Calculated properties

low-density non-crystalline InGaZnO4 (mass density 5.24 g/cm³), In atom (bonded to 5 O and 1 H; to 5 O without the defect; 1.96 Å from the defect) at interstitial H (charge -1; as H on metal; nearest metals Zn at 1.6 Å, In at 2.0 Å, Ga at 2.9 Å, Ga at 3.1 Å and In at 3.3 Å); HSE06 on r2SCAN geometries (remark: such values missed their lab check, which had only other elements; a learned potential made the glass; usually not the lowest form at this charge); quadrupole coupling C_Q of ¹¹⁵In -89 MHz